Formula & Symmetry & System & Theory & Result \\
\hline
Cd$_2$SeTe & R3m & uniaxial strain ∥ [0001]: +1% & GGA-PBEsol & E$_{strain}$ 0.519 meV per atom; uniaxial stress (tension positive) 0.548 GPa \\
K$_2$HfTeO$_6$ & Fm$\bar{3}$m & uniaxial strain ∥ [001]: -1.2% & SevenNet-l3i5 (machine-learned potential) & E$_{strain}$ 1.962 meV per atom; uniaxial stress (tension positive) -4.056 GPa \\
wurtzite gallium phosphide & - & -1.5% (10$\bar{1}$0) biaxial strain & r2SCAN+D3(BJ)-ATM & E$_{strain}$ 5.801 meV per atom; mean biaxial stress (tension positive) -3.152 GPa \\
ZnAl$_2$SnO$_6$ & P$\bar{3}$m1 & +1.6% (0001) biaxial strain & MACE-MPA-0+D3(BJ) (machine-learned potential) & E$_{strain}$ 5.300 meV per atom; mean biaxial stress (tension positive) 4.544 GPa \\
Ga$_2$Al$_2$As$_3$Sb & C2 & -1% (001) biaxial strain & r2SCAN+rVV10 & E$_{strain}$ 2.031 meV per atom; mean biaxial stress (tension positive) -1.366 GPa \\
CuAgGeS2Te & Cm & +1.5% biaxial strain in the (010) plane & N12 & E$_{strain}$ 2.962 meV per atom; mean biaxial stress (tension positive) 1.597 GPa \\
BeZn$_3$Te$_4$ & P$\bar{4}$3m & -3% (001) biaxial strain & BLYP+D3(BJ)-ATM & E$_{strain}$ 11.54 meV per atom; mean biaxial stress (tension positive) -2.424 GPa \\
zirconia & P4$_2$/nmc & uniaxial strain ∥ [001]: +2% & GGA-PBEsol & E$_{strain}$ 3.768 meV per atom; uniaxial stress (tension positive) 5.293 GPa \\